First-principles data

CdZn2MgS2Se2 in Pm by r2SCAN → static dielectric constant 8.6
Zn4STe3 in P3m1 by Stillinger-Weber (force field) → incompressibility 75 GPa
Al5Sb3As2 in Cm by r2SCAN (remark: without LO-TO splitting) → highest-frequency Γ mode without LO–TO splitting 347 cm-1
Ni2Y2Te in P-6m2, (0001) plane strained biaxially by +2%, remaining dimensions unchanged by SevenNet-0 (machine-learned potential) → energy difference ΔE with respect to the unstrained lattice 8.348 meV per atom, average in-plane stress (tensile positive) 2.866 GPa
Ti2CuZn in Cmmm by AM05 → DOS within ~0.4 eV of E_F 1.198 states/eV per atom, spin polarization near the Fermi level -2.90 %, largest local magnetic moment (spin contribution) 0.161 μB
NbTaRb2O6 in Imm2 by HISS → calculated lowest direct band-gap energy E_dir 4.418 eV
CaLiP in P-62m by PET-MAD-S 1.6+D3(BJ) (machine-learned potential) → G_VRH 43.14 GPa, E_VRH 101.3 GPa, elastic constant C11 94.46 GPa, elastic constant C12 21.70 GPa, elastic constant C13 28.16 GPa, elastic constant C33 127.4 GPa
Cd2OSe in P3m1, at a pressure of 1 GPa by HSE06 → lowest zone-center optical phonon frequency (negative if imaginary) 37.72 cm-1
L12 FePd3 in Pm-3m, +4.5% biaxial strain in the (110) plane, other dimensions held by PBEsol → DOS within ~0.2 eV of E_F 0.921 states/eV per atom, average Fermi velocity 2.872 10⁵ m/s, spin polarization near the Fermi level -49.05 %, largest local magnetic moment (spin contribution) 3.412 μB, energy difference ΔE with respect to the unstrained lattice 70.90 meV per atom, average in-plane stress (tensile positive) 15.96 GPa; vs expt.: unstrained FePd3 (ordered, Pm-3m): ordered moment 3.1 μB (for Fe)
B2AsP in P3m1, superlattice with a 2 + 2 repeat by PET-MAD-S 1.6 (machine-learned potential) → volume 12.7 A^3/atom
HfSeH2 in R-3m by SCAN+rVV10 → calculated lowest direct band-gap energy E_dir 1.125 eV
NaLaIn2Br6 in R3 by PBEsol → elastic Debye temperature θ_D 99.38 K